Simulation summary

Pm-3m MgPd(100) on P21/c NdSe2(100)
functional: r²SCAN+rVV10 with HSE06 band edges
remark: this method failed a lab check: a barrier's change between two metals on one substrate; 4f levels left out
n-type barrier height: -0.24 eV
p-type barrier height: 0.68 eV

Yb3Ge5/InAlAs2(110) stack
functional: r²SCAN with HSE06 band edges
remark: this method failed a lab check: a barrier's change between two contacts on one III–V crystal; this method failed a lab check: a barrier's change between two nitrides or other such compounds on Si or Ge
n-type barrier height: 0.25 eV
p-type barrier height: 1.11 eV